Computed values

| crystal | space group | system | method | remark | result |
|---|---|---|---|---|---|
| the gas-phase ligand exchange PtF6 + Ga(CH3)3 → Pt(CH3)F5 + Ga(CH3)2F | - | - | ωB97M-V//ωB97X-D3(BJ) | - | Eckart tunnelling factor κ at 100 °C for the highest TS 1; Eckart tunnelling factor κ at 200 °C for the highest TS 1; Eckart tunnelling factor κ at 300 °C for the highest TS 1; Eckart tunnelling factor κ at 400 °C for the highest TS 1 |
| bare θ-TaN(0001), ending in Ta | - | recoil ejection of N from the surface, kick along the outward normal to the N atom, which has 6 N-Ta bonds to the surface and lies 1.47 Å below the highest atom, 0.89 nm² cell at 0 K, one trajectory after a recoil of 11.13 eV | r2SCAN molecular dynamics | - | maximum force opposing ejection of the N atom 8.07 eV/Å; outward normal displacement of N at peak force 0.80 Å; exit angle relative to the surface normal as the nitrogen breaks free 0 deg; in-plane Ek of the N recoil as it escapes the surface 0.00 eV; slab KE as N clears the surface 0.31 eV; largest slab-atom displacement at the moment the ejected N comes clear 0.37 Å |
| monoclinic zirconium(IV) oxide | P2₁/c | chlorine atom occupying an oxygen lattice site complexed with a niobium atom occupying a zirconium lattice site, in its lowest form at each charge | DD-r2SCAN | the supercell may bias an open shell's anisotropy; not checked against measurements | dE_f/dε_∥ ((001) biaxial strain, tension positive, charge state +1, EF = E_VBM) -186 meV/%; strain derivative of the defect formation energy under uniaxial tension along [100], charge state +1, Fermi level at the VBM 45 meV/% |
| amorphous In-Ga oxide (In:Ga = 1:2) | - | In atom (bonded to 6 O; 3.28 Å from the defect) at an O vacancy holding two H (charge +2; as one H on metal and a hydroxyl; the missing O was bonded to 3 Ga; nearest metals Ga at 2.0 Å, Ga at 2.1 Å, Ga at 2.3 Å, Ga at 2.8 Å and Ga at 3.1 Å) | r²SCAN | not checked against measurements; a learned potential made the glass; without the cell's charged background, about 0.2 eV higher per unit of positive charge; with the core hole its sign may differ | In 1s BE shift (initial state only) vs. mean In BE of the defect-free film -0.35 eV; ΔEB(In 1s, initial state) with respect to the same site in the defect-free cell 0.24 eV |
| corundum (aluminum(III) oxide) | - | molybdenum atom occupying an aluminum lattice site, net spin 1 μB at charge +2 and 2 μB at charge +1 | HISS | - | total mass-weighted distortion ΔQ (+2/+1) 1.20 amu^½ Å; maximum ionic displacement between the +2 and +1 charge states 0.13 Å |
| gaseous B2H6 | - | name: diborane | binary-encounter-Bethe (BEB) theory on Hartree-Fock orbitals with an ωB97M-V threshold | this method missed its lab check | peak value of the total electron ionisation cross-section Q_ion 5.91 Å² |
| amorphous In-Zn-O with In:Zn = 5:1 | - | O atom (neighbours Zn at 1.98 Å (which has 4 O), In at 2.13 Å (4 O), In at 2.14 Å (6 O), In at 2.23 Å (6 O)), defect-free, quenched sample 4, 1 eV broadening, energy scale calibrated to ZnO's measured peak | r2SCAN with a full core hole | such values missed their lab check; a learned potential made the glass | photon energy at which the O K-edge absorption cross section first reaches 0.25 Mb 532.10 eV; spectral centroid Ec of the oxygen K-edge absorption in the range 528 to 548 eV 538.00 eV; O K-edge XAS peak position (only peak) 534.5 eV |
| CNH* → NH* + C* on Al/Co-terminated CoAl(110) | - | - | harmonic transition-state theory on rev-vdW-DF2 | this method missed its lab check on barriers | log10 of the reverse rate constant in s⁻¹ at 300 °C, per site at unit coverages -0.1 |
| RuAl(110)/Pca2_1-Hf₀.₅Zr₀.₅O₂(001)/RuAl(110) heterostructure under short-circuit boundary conditions | - | 10 cation planes thick, ordered alloy, CsCl-type RuAl strained to fit the film, abrupt single-domain model, polarization counted from cubic fluorite, at the interface that the polarization points toward | r2SCAN+rVV10 | not checked against measurements; the film reconstructed here | height of the first electrode layer above the film's outermost cations 2.42 Å; buckling Δz of the first electrode plane 0.53 Å; net Bader charge on the half of the electrode adjacent to the interface 0.58 e/nm²; average atoms-in-molecules (AIM) charge q(O) of the film's outermost oxygen -1.38 e; z(outermost O) − z(outermost cations) in the film (z pointing outward) 0.91 Å |
| clean (110) facet of GaAs | - | etch step *Ga + *AsH2 + HCl(g) → *Ga-Cl + AsH3(g) (HCl turning AsH2 into AsH3; once the site has reacted with 2 HCl), 1.35 nm² cell | r2SCAN+rVV10 | - | Ga-Cl distance at the transition state (a bond that the reaction forms) 2.41 Å; As-H distance at the transition state (a bond that the reaction forms) 1.81 Å; chlorine–hydrogen separation in the transition state for the bond that breaks 1.59 Å; As···Ga distance in the TS, shorter of the two bonds that break 2.69 Å; As···Ga distance in the TS, longer of the two bonds that break 2.78 Å; TS imaginary frequency (lower bound) 447 cm-1 |
| amorphous-phase Ga₂O₃ | - | O atom (neighbours Ga at 1.80 Å (which has 4 O), Ga at 1.84 Å (4 O), Ga at 2.10 Å (5 O); 2.5 Å from the defect) at an O vacancy (charge 0; the missing O was bonded to 4 Ga; nearest metals Ga at 1.2 Å, Ga at 1.7 Å, Ga at 2.2 Å, Ga at 2.5 Å and Ga at 3.5 Å), 1 eV broadening, energy scale calibrated to ZnO's measured peak | LAK with a full core hole on r2SCAN geometries | not checked against measurements; a learned potential made the glass | cross section at the 1st of 5 maxima in the O K-edge NEXAFS spectrum 1.31 Mb; O K-edge XAS peak cross-section (peak 2 of 5) 0.72 Mb; maximum cross-section of the 3rd of 5 peaks in the O K-edge absorption spectrum 0.70 Mb; O K-edge NEXAFS peak height (absolute cross section, 4th of 5 peaks) 0.49 Mb; O K-edge NEXAFS peak height (absolute cross section, 5th of 5 peaks) 0.42 Mb |
| hexagonal tungsten(IV) selenide | P6₃/mmc | 2H polytype, in tension along [0001], other stresses relaxed | rev-vdW-DF2 | the same calculation in r2SCAN+rVV10 missed its lab check | tensile σ_ideal (first true-stress peak) 1.53 GPa |
| amorphous oxide with a metal composition of In:Ga:Zn = 1:4:1 | - | Zn atom (bonded to 4 O; 3.89 Å from the defect) at an O vacancy with one H 3.1 Å away (charge -1; as H on metal; the missing O was bonded to 3 Ga; the metals nearest to the vacant site are Ga at 1.6 Å, Ga at 2.3 Å, Ga at 2.6 Å, Ga at 3.0 Å and Zn at 3.2 Å) | r²SCAN | such values missed their lab check; a learned potential made the glass; it may ionize in a larger cell; metals trap two of the electrons, and in HSE06 such forms are almost never as stable as charge +1; includes a lasting rearrangement of the glass | C_Q (e²qQ/h) of ⁶⁷Zn 23.4 MHz; asymmetry parameter η of the electric field gradient tensor 0.42 |
| amorphous Ga-Zn oxide (Ga:Zn = 1:1) | - | O atom (of a hydroxyl; neighbours Zn at 2.05 Å (which has 4 O), Zn at 2.05 Å (4 O), Ga at 2.19 Å (5 O); H at 0.977 Å; 0.98 Å from the defect) at interstitial H (charge +1; as a hydroxyl; nearest metals Zn at 2.4 Å, Zn at 2.4 Å, Zn at 2.5 Å, Ga at 2.6 Å and Ga at 2.7 Å) | LAK with a full core hole on r2SCAN geometries | such values missed their lab check; a learned potential made the glass; includes a lasting rearrangement of the glass | defect-induced shift of the same atom's O K-edge onset 1.45 eV; O K-edge absorption centroid shift relative to the same atom without the defect 0.60 eV |
| SiO₂(101) (α-cristobalite, 4.9 single silanols/nm²) | - | band of the Si-O stretch of OH bonded to Si (the lower in wavenumber of 2 such; 3 modes per cell) at the reacting site after the step Ge-O-H* + HfCl4 → Ge-O-HfCl3* + HCl (earlier: GeCl4 binds at O-H and loses Cl as HCl, then H2O replaces the grafted group's Cl with OH, releasing HCl (three times)), 1.6 nm² cell | r2SCAN+rVV10 | not checked against measurements; the product may have lower forms | surface-normal component of the infrared intensity per cell 230 km/mol |
| V_N near the Si₃N₄/Al₀.₂₅Ga₀.₇₅N interface on the polar faces of Al₀.₂₅Ga₀.₇₅N | - | 5.0 Å into the amorphous Si3N4 from interface 1, the metal face, (0001), of Al0.25Ga0.75N against Si3N4, at a site bonded to 3 Si, Fermi level at the VBM of Al0.25Ga0.75N, against N2 molecules | r²SCAN | one site in one model; includes a wider rearrangement of the stack; the carrier is trapped on other atoms nearby; not checked against measurements | formation energy of the defect with charge q = +2 -2.76 eV |
| gas-phase oxidative addition IrCp(CO) + Cl2 → IrCpCl2(CO) | - | - | ωB97X-D3(BJ) | - | ΔrS(298 K, 1 bar) -155.7 J/(mol K); zero-point energy correction to the reaction enthalpy 8.0 kJ mol⁻¹ |
| gallium mononitride | - | zinc atom occupying a gallium lattice site complexed with a fluorine interstitial defect, in its lowest form at each charge | r²SCAN | not checked against measurements | lowest eigenvalue of the elastic dipole tensor in charge state 0 (positive for lattice expansion) 9.5 eV; intermediate eigenvalue of the elastic dipole tensor in charge state 0 (positive for lattice expansion) 11.9 eV; elastic dipole tensor, max. principal value (q = 0, > 0 for expansion) 21.0 eV |
| a 4-layer stack of GaS in AbbA CaaC BccB CbbC stacking | - | sites lettered from the bottom, anions in capitals | r2SCAN+rVV10 | not checked against measurements | mean electrostatic potential at the atomic positions in layer 2 referenced to that in layer 1 (bottom layer counted first) 16.6 mV; interlayer charge transfer (electrons moving from layer 1 up to layer 2) -0.53 ×10¹² cm⁻²; mean electrostatic potential at the atomic positions in layer 3 referenced to that in layer 2 (bottom layer counted first) 11.0 mV; interlayer charge transfer (electrons moving from layer 2 up to layer 3) -0.52 ×10¹² cm⁻²; mean electrostatic potential at the atomic positions in layer 4 referenced to that in layer 3 (bottom layer counted first) -6.3 mV; interlayer charge transfer (electrons moving from layer 3 up to layer 4) 0.03 ×10¹² cm⁻² |
| splitting of surface-bound N₂H₄ into 2 surface-bound NH₂ fragments on the (211) face of rhodium already carrying 2.8 CH₂CHCH₂ per square nanometer | - | 1.07 nm² cell | optB88-vdW//rev-vdW-DF2 | the same calculation in rev-vdW-DF2 missed its lab check on clean surfaces' barriers; any barrier to entering the layer is left out | ETS relative to the gas-phase reactant -0.88 eV |
| 3C-carborundum | - | interstitial silicon, 3C polytype, charge +2, Td symmetry, atom: the defect's Si, with 4 C and 6 Si as neighbours | HSE06 at r2SCAN's lattice | the ground state's spin is unsure; another spin is lower in r2SCAN | ωE (stiffest axis, all other atoms clamped) 531 cm-1 |
| chlorinated rutile TiO2(110), with 2.6 terminal Cl and 2.6 bridging Cl per nm² | - | etch step *TiCl2 + HCl(g) → *TiCl2-Cl + H (on 1 O), where Cl is shared with Ti (HCl splitting its H-Cl bond), at a site where one Ti atom starts bonded to O at 1.83, O at 1.84, O at 1.96, O at 2.01, Cl at 2.47, Cl at 2.50 Å, 1.15 nm² cell | RPBE//r2SCAN+rVV10 | not checked against measurements; a higher saddle may lie on the way; includes the strain of a crowded layer; sensitive to the slab's thickness; the saddle covers only a later part of the step | reaction barrier with respect to the adsorbed reactant 1.23 eV; transition-state energy relative to the separated reactants 1.40 eV; overall barrier height, max(Ej − Ei) for state j after state i 1.40 eV |
| SiGe (F-43m) at a substitutional Mn doping level of 3.7×10²⁰ cm⁻³ (Ge-site dopant fraction x = 1.56%) | - | ordered alloy, periodic array of neutral dopants, at the undoped r2SCAN lattice, no spin-orbit coupling | LAK on r2SCAN geometries | not checked against measurements; its carriers are neither clearly free nor bound | total magnetic moment per dopant 3 μB; on-site magnetic moment of manganese 3.58 μB; magnetic moment μNN on the neighbors of Mn -0.34 μB |
| bare Ti(0001) surface | - | reaction Ti(NMe2)4 → Ti(NMe2)3* + NMe2* (dissociative adsorption), 1.19 nm² cell | RPBE//r2SCAN+rVV10 | not checked against measurements; its electronic state is in doubt; r2SCAN+rVV10's magnetism here may be an artefact | E(product) − E(separated reactants) 0.00 eV; product energy referenced to the separated reactants, at the energetically preferred site found 0.05 eV |
| wurtzite AlN | P63mc | Ga on Al's site next to a vacancy of Al, charge -1, spin 1, about C1 symmetry, nucleus: Ga with 4 N at 1.91 to 1.95 Å, part of the defect, 3.78 Å from the atom with the most spin | r2SCAN on HSE06 geometries | - | ⁶⁹Ga quadrupole coupling constant -10.6 MHz; Voronoi atomic spin population ρ -0.004 electrons |
| dissociation of adsorbed SiH₃CH₃ into SiH₂CH₃* and H* on Si-terminated CoSi₂(111) bearing 3.4 acetylacetonate per nm² | - | 1.49 nm² cell, acac: acetylacetonate | harmonic transition-state theory on optB88-vdW//rev-vdW-DF2 | the same calculation in rev-vdW-DF2 missed its lab check on clean surfaces' barriers; the layer has a lower arrangement that the search missed | log10 γ (reaction probability per gas-phase collision with the surface, no blocking by the layer, 300 °C) -12.8 |
| bromellite (beryllium monoxide) | - | boron interstitial defect, charge +3, no free-carrier scattering, 1e20 defects/cm³ | PBEsol (partly with r2SCAN force constants) + T-matrix and Boltzmann transport | the same calculation in r2SCAN missed its lab check on dopants that give free carriers; the defect's scattering is probably a little low | in-plane (⊥ c) lattice thermal conductivity at room temperature 158 W/(m·K); phonon thermal conductivity parallel to the c-axis at room temperature 152 W/(m·K) |
| adsorbed methanol on the bare (0001) surface of rhenium | - | coverage 0.95 per nm², intact | vdW-DF2 | - | shortest bond from adsorbate O to surface Re 2.44 Å |
| outward diffusion of N at the Si-terminated PtSi(011) surface | - | axes b < a < c, 1.3 N atoms/nm², from its most stable site up to 2.37 Å deep to that on the surface | rev-vdW-DF2 | not checked against measurements; a whole plane shifted sideways, so it may depend on the slab's size; the saddle leads to a state with a displaced host atom; not the effective barrier, as the route passes a lower minimum that would trap the atom | energy of the saddle point relative to the starting site, without zero-point energy 1.37 eV |
| the aqueous reaction H2O + H16GeOSi9 (SMILES O[Si]12[SiH2][SiH]3[SiH2][SiH]([SiH2][SiH]([SiH2]3)[GeH2]1)[SiH2]2) → H18GeO2Si9 (SMILES O[Si]1(O)[SiH2][SiH]2[SiH2][SiH]([GeH3])[SiH2][SiH]([SiH2]2)[SiH2]1) | - | undissociated molecules at 1 mol/L in pure water, no explicit solvent | r2SCAN-D4/SMD//B3LYP-D4 | checked against only a few measurements | Gibbs free energy of reaction at 25 °C -35.0 kJ mol⁻¹ |
| Ru(acac)3 adsorbed on Al-terminated RuAl(100) precovered with 4.3 C2H5 per nm² | - | 1.61 nm² cell, acac: acetylacetonate | r2SCAN+rVV10//rev-vdW-DF2 | the same calculation in rev-vdW-DF2 missed its lab check on clean surfaces | Ead (negative = bound) -0.98 eV; shift in adsorption energy vs. the clean surface (positive if weaker) 2.44 eV |
| C dangling bond with three Si neighbors and an added S atom near the polar 4H-SiC/SiO₂ interface | - | 0.9 Å into the 4H-SiC from interface 2, the C face, (000-1), of 4H-SiC against SiO2 | HSE | one site in one model; its depth differs with its charge; this method missed its lab check | A_iso(33S) of the atom with the highest spin population, q = 0 19.7 MHz |